{"formula": "ZnO (P63mc) with Ta on 6.25% of the Zn sites (2.6×10²¹ cm⁻³)", "case": "periodic array of neutral dopants, at the undoped r2SCAN lattice, lowest competing form, site symmetry 3m", "xc": "r²SCAN", "remark": "not checked against measurements", "energy relative to the favored configuration with site symmetry 1 [eV]": 0.11, "mean radius R1 of the first coordination shell of Ta [angstrom]": 1.926, "smallest first-neighbour distance around tantalum [angstrom]": 1.892, "longest first-neighbour distance around the tantalum atom [angstrom]": 2.011, "magnitude of the Ta off-centring from the lattice site [angstrom]": 0.12}